Simulation summary

According to r2SCAN, monoclinic silver thiocyanate has a rigidity modulus of 8.0 GPa, a Young's modulus of 21.5 GPa, a Poisson coefficient of 0.35, a density ρ of 3.85 g cm⁻³, a bulk modulus (K) of 19.7 GPa and an elastic anisotropy (universal index) of 4.1. In the lab, it shows a density of 3.746 g/cm³.
At the r2SCAN level, KO<sub>12</sub>PS<sub>2</sub>Sb<sub>2</sub> (P-1) shows an elastic tensor component C<sub>44</sub> of 18.7 GPa, an elastic tensor component C<sub>55</sub> of 19.0 GPa, an elastic tensor component C<sub>66</sub> of 17.6 GPa, an elastic tensor component C<sub>14</sub> of 1.9 GPa, an elastic tensor component C<sub>15</sub> of -0.2 GPa and an elastic tensor component C<sub>16</sub> of 1.0 GPa.
At the r2SCAN level, MnNiPdAu (I-4m2) shows a resistivity × MFP, worst axis of 13.4 ×10⁻¹⁶ Ω m².
At the r2SCAN+rVV10 level, Hg7P4Br6 (P21/c) shows a hole band mass in a direction inclined at 12° to [100] of 1.7 m₀, a b-axis hole effective mass of 2.6 m₀ and a hole effective mass at 12° from the normal to the ab plane of 3.6 m₀.